compound, symmetry, functional, result
GaRhSc, "P6̄2m, #189", r2SCAN, 3d-projected electron count per Sc site in the occupied bands 1.7; centre of gravity of the occupied Sc 3d states with respect to the Fermi energy -2.30 eV; 4d-projected electron count per Rh site in the occupied bands 8.4; centre of gravity of the occupied Rh 4d states with respect to the Fermi energy -2.71 eV; 4s-projected electron count per Ga site in the occupied bands 1.2; centre of gravity of the occupied Ga 4s states with respect to the Fermi energy -6.80 eV
Sn₂Ga₃CuY₃, "P6̄2m, #189", r2SCAN, 4d-projected electron count per Y site in the occupied bands 2.2; centre of gravity of the occupied Y 4d states with respect to the Fermi energy -2.42 eV; 3d-projected electron count per Cu site in the occupied bands 9.7; centre of gravity of the occupied Cu 3d states with respect to the Fermi energy -3.66 eV; 4s-projected electron count per Ga site in the occupied bands 1.2; centre of gravity of the occupied Ga 4s states with respect to the Fermi energy -6.41 eV